{"formula": "Ru2Ag", "sg": "R32", "xc": "optB88-vdW", "density of states within about 0.2 eV of the Fermi level [states/eV per atom]": 1.537}
{"formula": "cubic Ni7Ru", "sg": "Fm-3m", "xc": "hybrid DFT (HSE06)", "lowest optical phonon at the zone centre (negative if imaginary) [cm⁻¹]": 137.0}
{"formula": "PdSnTe4", "sg": "C2/m", "xc": "r2SCAN+D3(BJ)", "formation energy [eV per atom]": -0.24}
{"formula": "tetragonal AsLiN2", "sg": "I-42d", "xc": "vdW-DF-cx", "lowest optical phonon at the zone centre (negative if imaginary) [cm⁻¹]": 273.6}